Formula  Space group  System  Method  Remark  Result
hydroxylated monoclinic ZrO2(-111) surface (4.5 bridging OH/nm²)  -  C atom (in C12H33HfN4; bonded to 2 H, N and C; one of 4 alike) of reacted Hf(NEtMe)4 (turned into C12H33HfN4 (with H from the slab, on O and Zr)), at a coverage of 0.75/nm²  PBEsol ΔSCF on r²SCAN+rVV10 geometries  not checked against measurements; other products may be lower  carbon 1s core-electron binding energy shift (ΔCEBE) from C bonded to 2 H, N and C in gaseous tetrakis(ethylmethylamino)hafnium -0.42 eV
free-standing GaSe monolayer with Cd at the Ga site  -  -  dielectric-dependent range-separated hybrid r²SCAN  -  most stable charge state for E_F at midgap -1 e; most positive thermodynamically stable charge 1 e; most negative stable charge state -1 e
niobium  Im-3m  -  r2SCAN  not checked against measurements  area-normalized bulk ballistic conductance G_bal/A along [100] at 300 K 1.91 ×10¹⁵ S/m²
H/4H-SiC(000-1) at a coverage of one H on every surface C site  -  etch step (*Si)3CH + H2O(g) → (*Si)3C(OH) + H2(g) (H2O replacing H), 0.98 nm² supercell  r²SCAN+rVV10  on the hexagonally stacked one of this polytype's two terraces  calculated electronic gap of the starting thin slab model, counting surface states 2.93 eV; calculated E_g of the thin slab at the TS, surface states included 1.18 eV; calculated electronic gap of the thin product slab (surface states included, no gas-phase products present) 2.87 eV